Calculated properties

Compound	Symmetry	Method	Result
kröhnkite-type Na2Mn(SO4)2·2H2O	-	r2SCAN+U	average self-force constant of Na 42 N/m; average self-force constant of Mn 142 N/m; average self-force constant of H 251 N/m; average self-force constant of S 1230 N/m; average self-force constant of O 393 N/m
monoclinic CuInAl4Se8	C2	r2SCAN meta-GGA	average self-force constant of Cu 53 N/m; average self-force constant of In 141 N/m; average self-force constant of Al 169 N/m; average self-force constant of Se 134 N/m
orthorhombic SrSi6N8	Imm2	r2SCAN meta-GGA	average self-force constant of Sr 51 N/m; average self-force constant of Si 558 N/m; average self-force constant of N 421 N/m
novgorodovaite (Ca2(C2O4)Cl2·2H2O)	-	r2SCAN meta-GGA	average self-force constant of Ca 110 N/m; average self-force constant of H 262 N/m; average self-force constant of C 877 N/m; average self-force constant of O 470 N/m; average self-force constant of Cl 57 N/m
rhombohedral La2OSeF2	R-3m	r2SCAN meta-GGA	average self-force constant of La 173 N/m; average self-force constant of O 109 N/m; average self-force constant of Se 88 N/m; average self-force constant of F 93 N/m
calcite-type LuBO3	-	r2SCAN meta-GGA	average self-force constant of Lu 228 N/m; average self-force constant of B 616 N/m; average self-force constant of O 321 N/m
BaTeF6	Fdd2	r2SCAN meta-GGA	average self-force constant of Ba 99 N/m; average self-force constant of Te 494 N/m; average self-force constant of F 111 N/m
rhombohedral MgMn2SnO6	R3	r2SCAN+U	average self-force constant of Mg 139 N/m; average self-force constant of Mn 295 N/m; average self-force constant of Sn 422 N/m; average self-force constant of O 199 N/m
Ru2ZrGe	Fm-3m	r2SCAN meta-GGA	average self-force constant of Ru 202 N/m; average self-force constant of Zr 248 N/m; average self-force constant of Ge 127 N/m
rhombohedral Sr3La4O9	R3	r2SCAN meta-GGA	average self-force constant of Sr 106 N/m; average self-force constant of La 204 N/m; average self-force constant of O 104 N/m
BiScO3	P21/c	r2SCAN meta-GGA	average self-force constant of Bi 217 N/m; average self-force constant of Sc 236 N/m; average self-force constant of O 158 N/m
cubic Sr3PBr3	I4132	r2SCAN+rVV10	average self-force constant of Sr 78 N/m; average self-force constant of P 100 N/m; average self-force constant of Br 41 N/m
orthorhombic Na4Mn2O5	Fddd	r2SCAN+U	average self-force constant of Na 77 N/m; average self-force constant of Mn 325 N/m; average self-force constant of O 173 N/m
Hf2TeS6	C2/m	r2SCAN+rVV10	average self-force constant of Hf 174 N/m; average self-force constant of Te 148 N/m; average self-force constant of S 120 N/m
olivine MgMnSiO4	-	r2SCAN+U	average self-force constant of Mg 173 N/m; average self-force constant of Mn 138 N/m; average self-force constant of Si 736 N/m; average self-force constant of O 281 N/m
clinopyroxene CaMgGe2O6	-	r2SCAN meta-GGA	average self-force constant of Ca 123 N/m; average self-force constant of Mg 163 N/m; average self-force constant of Ge 592 N/m; average self-force constant of O 263 N/m
orthorhombic KMnBr3	Pnma	r2SCAN+U+rVV10	average self-force constant of K 27 N/m; average self-force constant of Mn 74 N/m; average self-force constant of Br 55 N/m
4H-BaRuO3	P63/mmc	r2SCAN meta-GGA	average self-force constant of Ba 81 N/m; average self-force constant of Ru 416 N/m; average self-force constant of O 159 N/m
fluorite-type RaF2	-	r2SCAN meta-GGA	average self-force constant of Ra 108 N/m; average self-force constant of F 50 N/m
antiperovskite Co3SnC	-	r2SCAN meta-GGA	average self-force constant of Co 140 N/m; average self-force constant of Sn 150 N/m; average self-force constant of C 275 N/m
monoclinic Sn2O(C4O4)·H2O	C2/m	r2SCAN+rVV10	average self-force constant of Sn 151 N/m; average self-force constant of H 229 N/m; average self-force constant of C 776 N/m; average self-force constant of O 370 N/m
orthorhombic LaCoGe2	Cmcm	r2SCAN meta-GGA	average self-force constant of La 108 N/m; average self-force constant of Co 122 N/m; average self-force constant of Ge 112 N/m
cubic Cr3Pt	Pm-3n	r2SCAN meta-GGA	average self-force constant of Cr 142 N/m; average self-force constant of Pt 175 N/m
triclinic Cs3Mo4O4(PO4)3	P1	r2SCAN+U	average self-force constant of Cs 17 N/m; average self-force constant of Mo 409 N/m; average self-force constant of P 951 N/m; average self-force constant of O 296 N/m